| formula | system | functional | remark | avg. tail tilt vs. surface normal [°] |
|---|---|---|---|---|
| clean (101̄0) facet of AlN | ordered monolayer of the thiol C10H5F17S (R-SH → RS* + H*, R = 1H,1H,2H,2H-perfluorodecyl, H* on a surface anion), 2.59 molecules per nm², 2 per cell | rev-vdW-DF2 | this kind of calculation missed its lab check; such tilts were far too large; a packing with broken molecules is lower, so the layer may not last | 48.5 |
| clean wurtzite ZnO(101̄0) | ordered monolayer of the carboxylic acid C12H25NO2 (R-COOH → RCOO* + H*, R = 11-aminoundecyl, H* on a surface anion), 3.98 molecules per nm², 2 per cell | rev-vdW-DF2 | this kind of calculation missed its lab check; such tilts were far too large | 48 |
| pristine (111) facet of Ag | ordered monolayer of the phosphonic acid C6H7O3P (R-PO(OH)2 → RPO3* + H2, R = phenyl), 3.97 molecules per nm², 2 per cell | rev-vdW-DF2 | this kind of calculation missed its lab check; such tilts were far too large | 7.5 |
| bare GaN(10-10) | ordered monolayer of the phosphonic acid C12H27O3P (R-PO(OH)2 → RPO3H* + H*, R = dodecyl, H* on a surface anion), 4.06 molecules per nm², 2 per cell | rev-vdW-DF2 | this kind of calculation missed its lab check; such tilts were far too large; protons moved, so the layer isn't quite the equation's product | 43 |
| bare Rh(111) | ordered monolayer of the amine C10H6F17N (R-NH2 → RNH2*, R = 1H,1H,2H,2H-perfluorodecyl), 3.22 molecules per nm², 2 per cell | rev-vdW-DF2 | this kind of calculation missed its lab check; such tilts were far too large | 40.5 |
| pristine (111) facet of Ni | ordered monolayer of the carboxylic acid C5H10O2 (R-COOH → RCOO* + ½ H2, R = butyl), 5.5 molecules per nm², 2 per cell | rev-vdW-DF2 | this kind of calculation missed its lab check; such tilts were far too large | 28.5 |
| clean β-Ga₂O₃(010) | ordered monolayer of the sulfonic acid C10H5F17O3S (R-SO3H → RSO3* + H*, R = 1H,1H,2H,2H-perfluorodecyl, H* on a surface anion), 2.91 molecules per nm², 2 per cell | rev-vdW-DF2 | this kind of calculation missed its lab check; such tilts were far too large | 41.5 |
| pristine (110) facet of Cu | ordered monolayer of the phosphonic acid C6H7O3P (R-PO(OH)2 → RPO3H* + ½ H2, R = phenyl), 3.19 molecules per nm², 2 per cell | rev-vdW-DF2 | this kind of calculation missed its lab check; such tilts were far too large | 28.5 |